According to transition-state theory on r2SCAN+rVV10, TiCl4 adsorbed on bare Ru(0001) (1.01 nm² cell, gas at 10 Pa) has a log10(equilibrium coverage) of the molecularly adsorbed species at 250 °C, as a fraction of sites and with reactions neglected of 0.0. At the transition-state theory on optB88-vdW//r2SCAN+rVV10 level, dichlorobis(cyclopentadienyl)hafnium adsorbed on a full inhibitor layer of (dimethylamino)trimethylsilane (bound by SiMe3(NMe2) + H* → SiC3H9* + C2H7N; 2.8 per nm²) on a-SiO2 with a surface OH coverage of 4.1 per nm² (1.45 nm² surface unit cell, gas-phase pressure of 10 Pa) (remark: not checked against measurements; one patch of a glass that a learned potential made; the slab has a lower form; with estimated vibrations) shows a log10(equilibrium coverage) of the molecularly adsorbed species at 250 °C, as a fraction of sites and with reactions neglected of -6.5. According to transition-state theory on ωB97M-V//r2SCAN+rVV10, trichloro(cyclopentadienyl)hafnium adsorbed on hydroxylated monoclinic ZrO2(-111), with 4.5 bridging OH per nm² (1.33 nm² cell, gas at 10 Pa) (remark: not checked against measurements; includes a rearrangement of the surface) has a log10(equilibrium coverage) of the molecularly adsorbed species at 250 °C, as a fraction of sites and with reactions neglected of 0.0. According to transition-state theory on r2SCAN+rVV10, Mo(CO)6 adsorbed on a full inhibitor layer of iodoethane (bound by EtI + H* → C2H5* + HI; 4.5 per nm²), less one molecule per cell, on a-Al2O3 with a surface OH coverage of 7.2 per nm² (1.11 nm² surface unit cell, gas-phase pressure of 10 Pa) (remark: not checked against measurements; one patch of a glass that a learned potential made; the slab has a lower form; with estimated vibrations) has a log10(equilibrium coverage) of the molecularly adsorbed species at 250 °C, as a fraction of sites and with reactions neglected of -7.7. At the transition-state theory on optB88-vdW//r2SCAN+rVV10 level, trichloro(cyclopentadienyl)hafnium adsorbed on a full inhibitor layer of bis(dimethylamino)dimethylsilane (bound by SiMe2(NMe2)2 → SiC4H12N* + C2H6N*; 1.3 per nm²) on clean W(110) (1.48 nm² surface unit cell, gas-phase pressure of 10 Pa) (remark: not checked against measurements; with estimated vibrations) shows a log10(equilibrium coverage) of the molecularly adsorbed species at 250 °C, as a fraction of sites and with reactions neglected of -8.3. At the transition-state theory on rev-vdW-DF2//r2SCAN+rVV10 level, bis(cyclopentadienyl)dimethylhafnium adsorbed on a full inhibitor layer of acetic acid (bound by AcOH + OH* → C2H3O2* + H2O; 6.7 per nm²), less one molecule per cell, on a-HfO2 with a surface OH coverage of 6.7 per nm² (1.19 nm² surface unit cell, gas-phase pressure of 10 Pa) (remark: not checked against measurements; one patch of a glass that a learned potential made; with estimated vibrations) shows a log10(equilibrium coverage) of the molecularly adsorbed species at 250 °C, as a fraction of sites and with reactions neglected of -8.7. According to transition-state theory on ωB97M-V//r2SCAN+rVV10, bis(cyclopentadienyl)ruthenium adsorbed on a full inhibitor layer of acetic acid (bound by AcOH + NH2* → C2H3O2* + NH3; 4.3 per nm²) on amorphous Si3N4 with 4.3 NH2 and 4.3 NH per nm² (1.16 nm² cell, gas at 10 Pa) (remark: not checked against measurements; one patch of a glass that a learned potential made; the slab has a lower form; with estimated vibrations) has a log10(equilibrium coverage) of the molecularly adsorbed species at 250 °C, as a fraction of sites and with reactions neglected of -4.9. At the transition-state theory on optB88-vdW//r2SCAN+rVV10 level, Mo(C6H6)2 adsorbed on a full inhibitor layer of aniline (bound by aniline → C6H6N* + ½ H2; 2.6 per nm²) on bare Mo(110) (1.54 nm² cell, gas at 10 Pa) (remark: not checked against measurements; a structure isn't fully relaxed; with estimated vibrations) shows a log10(equilibrium coverage) of the molecularly adsorbed species at 250 °C, as a fraction of sites and with reactions neglected of -6.5. According to transition-state theory on HSE06-D3(BJ)//r2SCAN+rVV10, tetrakis(dimethylamido)hafnium adsorbed on a full inhibitor layer of pyridine (bound by pyridine + H* → C5H6N*; 1.4 per nm²) on amorphous TiO2 with 4.1 OH per nm² (1.46 nm² cell, gas at 10 Pa) (remark: not checked against measurements; one patch of a glass that a learned potential made; the reference layer relaxed to a lower form; with estimated vibrations) has a log10(equilibrium coverage) of the molecularly adsorbed species at 250 °C, as a fraction of sites and with reactions neglected of -1.9. At the transition-state theory on optB88-vdW//r2SCAN+rVV10 level, MoCl5 adsorbed on a full inhibitor layer of acetic acid (bound by AcOH → C2H3O2* + ½ H2; 5.6 per nm²), less one molecule per cell, on bare TiN(100) slab (1.78 nm² surface unit cell, gas-phase pressure of 10 Pa) (remark: not checked against measurements; with estimated vibrations) shows a log10(equilibrium coverage) of the molecularly adsorbed species at 400 °C, as a fraction of sites and with reactions neglected of 0.0. According to transition-state theory on rev-vdW-DF2//r2SCAN+rVV10, bis(cyclopentadienyl)ruthenium adsorbed on a full inhibitor layer of 3-hexyne (bound by hexyne → C6H9* + ½ H2; 2.7 per nm²) on clean Cu(111) (1.48 nm² surface unit cell, gas-phase pressure of 10 Pa) (remark: not checked against measurements; with estimated vibrations) has a log10(equilibrium coverage) of the molecularly adsorbed species at 250 °C, as a fraction of sites and with reactions neglected of -8.3. According to transition-state theory on optB88-vdW//r2SCAN+rVV10, tetrakis(dimethylamido)hafnium adsorbed on a full inhibitor layer of butanethiol (bound by BuSH → C4H9S* + ½ H2; 6.1 per nm²), less one molecule per cell, on clean Co(0001) (1.47 nm² surface unit cell, gas-phase pressure of 10 Pa) (remark: not checked against measurements; with estimated vibrations) has a log10(equilibrium coverage) of the molecularly adsorbed species at 250 °C, as a fraction of sites and with reactions neglected of -8.4. According to transition-state theory on rev-vdW-DF2//r2SCAN+rVV10, tetraisopropoxohafnium adsorbed on clean (001) surface of C54-TiSi2 (1.57 nm² surface unit cell, gas-phase pressure of 10 Pa) (remark: not checked against measurements; includes a rearrangement of the surface; the slab has a lower form) has a log10(equilibrium coverage) of the molecularly adsorbed species at 250 °C, as a fraction of sites and with reactions neglected of 0.0. At the transition-state theory on rev-vdW-DF2//r2SCAN+rVV10 level, Si2H6 adsorbed on Si(100) (2×1) reconstructed surface with every dimer atom capped by one H (1.18 nm² surface unit cell, gas-phase pressure of 10 Pa) (remark: not checked against measurements) shows a log10(equilibrium coverage) of the molecularly adsorbed species at 250 °C, as a fraction of sites and with reactions neglected of -8.8. At the transition-state theory on ωB97M-V//r2SCAN+rVV10 level, (1-ethyl-1,4-cyclohexadiene)(ethylbenzene)ruthenium adsorbed on NH2/NH3-terminated AlN(0001), with NH2 on 3/4 and NH3 on 1/4 of the topmost Al atoms (1.00 nm² surface unit cell, gas-phase pressure of 10 Pa) (remark: not checked against measurements; crowded by its periodic images; the polar slab has an unscreened field) shows a log10(equilibrium coverage) of the molecularly adsorbed species at 250 °C, as a fraction of sites and with reactions neglected of -5.0. At the transition-state theory on optB88-vdW//r2SCAN+rVV10 level, (ethylcyclopentadienyl)(pyrrolyl)ruthenium adsorbed on amorphous WO3 with an OH density of 4.1 nm⁻², as a model of native W oxide (1.46 nm² surface unit cell, gas-phase pressure of 10 Pa) (remark: not checked against measurements; one patch of a glass that a learned potential made) shows a log10(equilibrium coverage) of the molecularly adsorbed species at 250 °C, as a fraction of sites and with reactions neglected of -0.4.